First-principles data

Cu4Al (100) surface in I4/m, tetragonal, film 8.6 angstroms in thickness by r2SCAN → density of states within about 0.2 eV of the Fermi level 0.253 states/eV per atom
BaAg2GeS4 in I-42m, tetragonal by revTPSS (remark: doubtful: it includes the strain energy of another functional's geometry) → formation energy -0.8 eV/atom
ordered W0.5Mo0.5 (111) surface in Fd-3m, cubic, film 14.5 angstroms in thickness by rev-vdW-DF2 → density of states within about 0.2 eV of the Fermi level 0.526 states/eV per atom
Sc3Pt2In (101) surface in P4/mmm, tetragonal, film 12.6 angstroms in thickness by r2SCAN → surface energy 1.5 J/m2